Calculations on the recoil ejection of Br from the surface of initially adsorbate-free Al(111) slab with Br added at an areal density of 1.2 nm⁻² (kick along the outward normal to the Br atom, which has 1 Br-Al bond to the surface and is outermost, 0.83 nm² cell at 0 K, one trajectory after a recoil of 3.66 eV, the departing fragment being the kicked atoms with any ligands that hung on them, less any that have broken away) with r²SCAN molecular dynamics yield a normal kinetic energy of the departing fragment at 17.5 fs of 3.11 eV, a normal kinetic energy of the departing fragment at 38.52 fs of 2.25 eV, a normal kinetic energy of the departing fragment at 61.86 fs of 1.45 eV, a normal kinetic energy of the departing fragment at 94.65 fs of 0.54 eV, a normal kinetic energy of the departing fragment at 147.63 fs of 1.05 eV and a normal kinetic energy of the departing fragment at 178.79 fs of 0.73 eV.
Calculations on the recoil ejection of HfCl from the surface of m-HfO2(-111) surface, modified from bare by replacing O with 2 Cl (0.8 nm⁻²) (kick along the outward normal to the group HfCl as a whole with ligands that it shared with its neighbours, which has 6 Hf-O and 1 Cl-Hf bonds to the surface and whose Hf lies 2.45 Å below the highest atom, 1.31 nm² cell at 0 K, one trajectory after a recoil of 19.76 eV, the departing fragment being the kicked atoms with any ligands that hung on them, less any that have broken away) with r²SCAN molecular dynamics yield a normal kinetic energy of the departing fragment at 13.88 fs of 17.39 eV, a normal kinetic energy of the departing fragment at 25.47 fs of 14.65 eV, a normal kinetic energy of the departing fragment at 40.42 fs of 11.74 eV, a normal kinetic energy of the departing fragment at 56.65 fs of 9.63 eV, a normal kinetic energy of the departing fragment at 73.54 fs of 8.19 eV and a normal kinetic energy of the departing fragment at 93.47 fs of 6.94 eV.
With r²SCAN molecular dynamics, we obtain for the recoil ejection of MoH from the surface of initially adsorbate-free Mo(110) slab with H added at an areal density of 21.5 nm⁻² (kick along the outward normal to the group MoH as a whole with ligands that it shared with its neighbours, which has 10 Mo-Mo, 3 Mo-H and 1 H-Mo bonds to the surface and whose Mo lies 1.17 Å below the highest atom, 0.84 nm² cell at 0 K, one trajectory after a recoil of 10.29 eV, the departing fragment being the kicked atoms with any ligands that hung on them, less any that have broken away) a normal kinetic energy of the departing fragment at 111.9 fs of 1.47 eV, a normal kinetic energy of the departing fragment at 145.61 fs of 0.86 eV and a normal kinetic energy of the departing fragment at 187.99 fs of 0.60 eV.
Calculations on the recoil ejection of Zr from the surface of hydroxylated m-ZrO2(-111), 4.5 OH nm⁻² in bridging sites (kick along the outward normal to the Zr atom, which has 6 Zr-O bonds to the surface and lies 2.05 Å below the highest atom, 1.33 nm² cell at 0 K, one trajectory after a recoil of 23.0 eV, the departing fragment being the kicked atoms with any ligands that hung on them, less any that have broken away) with r²SCAN molecular dynamics (remark: may be off, as the trajectory didn't conserve energy well) yield a normal kinetic energy of the departing fragment at 90.88 fs of 0.72 eV, a normal kinetic energy of the departing fragment at 131.77 fs of 0.99 eV, a normal kinetic energy of the departing fragment at 166.27 fs of 2.26 eV and a normal kinetic energy of the departing fragment at 192.8 fs of 1.64 eV.
Calculations on the recoil ejection of ZnF from the surface of ZnO(10-10) (wurtzite), bare then modified, O ⟶ 2 F at 6.0 nm⁻² (kick along the outward normal to the group ZnF as a whole with ligands that it shared with its neighbours, which has 1 Zn-O, 2 Zn-F and 1 F-Zn bonds to the surface and whose Zn lies 0.75 Å below the highest atom, 1.34 nm² cell at 0 K, one trajectory after a recoil of 12.09 eV, the departing fragment being the kicked atoms with any ligands that hung on them, less any that have broken away) with r²SCAN molecular dynamics (remark: may be off, as the trajectory didn't conserve energy well) yield a normal kinetic energy of the departing fragment at 9.93 fs of 11.21 eV, a normal kinetic energy of the departing fragment at 20.69 fs of 9.81 eV, a normal kinetic energy of the departing fragment at 31.98 fs of 8.25 eV, a normal kinetic energy of the departing fragment at 44.39 fs of 6.53 eV, a normal kinetic energy of the departing fragment at 58.72 fs of 4.67 eV and a normal kinetic energy of the departing fragment at 73.52 fs of 3.00 eV.